[r2SCAN+rVV10] perovskite-phase BaZrO3 with 2 gadolinium substituted for barium and 1 barium vacancy for every 8 formula units, stress-free orthorhombic cell (Pmm2), most stable ordering examined (remark: not checked against measurements): effective co-ordination number of barium = 10.2, maximum barium offset with respect to its site in the ideal structure = 0.18 Å, mean distance between zirconium and its coordinating neighbours = 2.100 Å, shortest Zr–X bond (X = any bonded atom) = 2.035 Å, effective co-ordination number of zirconium = 5.9, maximum zirconium offset with respect to its site in the ideal structure = 0.10 Å